Calculated properties

Q: What does HSE06 hybrid DFT give for a neutral Hf monovacancy (VHf) in ordered Hf0.75Zr0.25C in Pm-3m (32-atom simulation cell, with respect to the elemental phases) (remark: doubtful: it includes the strain energy of another functional's geometry)?
A: The formation enthalpy is 10.50 eV.

Q: What does PET-OMat-S+D3(BJ) (machine-learned potential) give for the (001) surface of Ba5Sb4 in Cmce (slab thickness = 13.5 Å)?
A: The E_surf is 0.51 J/m2.

Task: estimate the PBEsol+SOC result for a neutral Nb monovacancy (VNb) in Nb2CuSn in P4/mmm (32 atoms/cell).
Answer: DOS within ~0.4 eV of E_F 0.573 states/eV per atom

Q: What does r2SCAN meta-GGA give for an isolated sheet of BiGaSnTe in R3m (1-layer) (remark: doubtful)?
A: The EA is 3.77 eV.

Q: What does r2SCAN meta-GGA give for a Ga dopant on a Hg site (GaHg) (site 1 of 3) in MgCd3Hg3S7 in P1 (substituted fraction x = 1/6)?
A: The a is 4.156 Å, the unit cell dimension b is 9.261 Å, the length of lattice vector c is 10.08 Å, the avg. dopant–NN distance (4 neighbors) is 2.321 Å and the volumetric strain based on volume per atom is -0.735 %.

Q: What does r2SCAN meta-GGA give for a neutral O monovacancy (VO) (next to 1 Te) in strontium tellurate (SrTeO4) in C2/c (24 atoms/cell) (remark: doubtful: two programs disagree under PBEsol)?
A: The calculated widest band gap in the vicinity of the Fermi level is 2.647 eV.

Q: What does vdW-DF2 give for the neutral In self-interstitial (In_i) in Mg12PtIn3 in P4/mmm (32-atom simulation cell, with respect to the elemental phases) (remark: doubtful: it includes the strain energy of another functional's geometry)?
A: The formation enthalpy is 2.75 eV.

Task: estimate the r2SCAN meta-GGA result for a neutral Na monovacancy (VNa) in NaCrSi2O6 in C2/c (40 atoms/cell).
Answer: total magnetic moment per cell 11 μB and largest on-site spin moment 2.487 μB

Task: estimate the DFT (PBEsol) result for a neutral Te-on-Y antisite (TeY) in Y3In3ZrTe8 in R-3m (30-atom simulation cell, with respect to the elemental phases).
Answer: formation enthalpy 4.13 eV

Q: What does N12 give for a neutral Ni monovacancy (VNi) in CeNiB4 in I4/mmm (24-atom simulation cell, with respect to the elemental phases) (remark: doubtful: it includes the strain energy of another functional's geometry)?
A: The formation enthalpy is 2.88 eV.

Q: What does HSE06 hybrid DFT give for a neutral Y-on-Pd antisite (YPd) (4-fold site) in Y2Pd3CuGa4 in P-4m2 (30-atom simulation cell, with respect to the elemental phases) (remark: doubtful: it includes the strain energy of another functional's geometry)?
A: The formation enthalpy is 1.95 eV.

Task: estimate the rev-vdW-DF2 result for a Sn dopant on a Pt site (SnPt) in A15 Cr3Pt (substituted fraction x = 1/8).
Answer: DOS within ~0.4 eV of E_F 1.271 states/eV per atom

Q: What does HSE06 hybrid DFT give for SnSi8C in P1?
A: The calculated HOMO-LUMO gap is 0.079 eV.

Task: estimate the r²SCAN+rVV10 result for the (11-20) surface of LuCuO2 in R-3m (5.1 Å film).
Answer: EA 2.07 eV

Task: estimate the DFT (PBEsol) result for a Be dopant on a Co site (BeCo) in full-Heusler MnCo2Si (substituted fraction x = 1/16).
Answer: ΔE_sub 0.87 eV

Q: What does TM give for the (100) surface of SrMoNiP2 in I-4m2 (3.9 Å film)?
A: The magnetic moment per atom is 0.38 μB/atom.

Q: What does HSE06 hybrid DFT give for CaMgZn2Se4 in Amm2?
A: The ΔH_f is -1.20 eV per atom.

Task: estimate the optPBE-vdW result for the (100) surface of ZrCuGeAs in P4/nmm (slab thickness = 9.2 Å).
Answer: WF 4.64 eV

Task: estimate the r²SCAN+SOC result for a Zr dopant on a La site (ZrLa) in LaYZnAl in F-43m (substituted fraction x = 1/8).
Answer: DOS within ~0.4 eV of E_F 0.655 states/eV per atom

Task: estimate the OFR2 result for a neutral Si-on-Mg antisite (SiMg) in Mg2IrSi2 in P4/mbm (40-atom simulation cell, with respect to the elemental phases) (remark: doubtful: it includes the strain energy of another functional's geometry).
Answer: formation enthalpy 1.03 eV

Task: estimate the r²SCAN+D3(BJ) result for Li5C9PO10 in Cm (far configuration) (remark: doubtful: it relaxed to a cell whose proportions differ from the given one's by over 8%).
Answer: pair interaction energy (negative = attractive) -2.503 eV

Q: What does DFT (PBEsol) give for the (11-20) surface of MgPbSSe in P-6m2 (slab thickness = 5.9 Å)?
A: The EA is 4.43 eV.

Task: estimate the DFT (PBEsol) result for the (100) surface of ScIn4N5 in I4/m (7.3 Å film) (remark: doubtful: the cells may differ in a second way, such as a distortion that only some of them made, so their differences needn't come from the stated change).
Answer: E_surf 0.99 J/m2

Q: What does HSE06 hybrid DFT give for a Ba dopant on a Rb site (BaRb) (6-fold site) in Rb3RhH6 in Fm-3m (substituted fraction x = 1/12) (remark: doubtful: a hybrid seldom loses a moment, so this one has probably kept a false state from its start)?
A: The calculated widest band gap in the vicinity of the Fermi level is 3.950 eV, the calculated HOMO-LUMO gap is 0.000 eV, the total magnetic moment per cell is 0.000 μB and the largest on-site spin moment is 0.000 μB.